MACE-MPA-0 (machine-learned potential) run on anti-Ruddlesden-Popper Sr4Sb2O finished: B_0 = 41 GPa
HISS run on Au5NiAs (P4/mmm) (remark: doubtful: it relaxed to a cell whose proportions differ from the given one's by over 8%) finished: B_0 = 120 GPa
PET-OMat-S (machine-learned potential) run on V3Cr3Ge2 (R32) finished: B_0 = 203 GPa
r2SCAN+D3(BJ) run on nitrogen (P2_1), at 4 GPa finished: B_0 = 23 GPa; vs measured: N (solid) at ambient pressure: bulk modulus 1.2 GPa (isothermal)